Computed values

BeAlAsTe in R3m, temperature: 300 by Boltzmann equation in PET-MAD, on a structure that the potential relaxed and DFT didn't -> share of the lattice thermal conductivity that is tunnelling between modes at 300 K by the Boltzmann equation in a learned potential 0.21 %, share of the heat-carrying phonons' scattering that is by four-phonon collisions at 300 K by the Boltzmann equation in a learned potential 10.9 %, free path beyond which half of the heat is carried at 300 K by the Boltzmann equation in a learned potential 184.4 nm, lattice thermal conductivity along a at 300 K by the Boltzmann equation in a learned potential 57.53 W/(m K), lattice thermal conductivity along b at 300 K by the Boltzmann equation in a learned potential 57.53 W/(m K), lattice thermal conductivity along c at 300 K by the Boltzmann equation in a learned potential 46.38 W/(m K)